DFT-PBEsol run on YRu3AlP [P-6m2] finished: density = 7.853 g cm⁻³, mean nearest-neighbour distance = 2.525 Å, length of lattice vector a = 5.498 Å, c lattice constant = 3.635 Å, average of the 6 shortest interatomic distances from the P site = 2.383 Å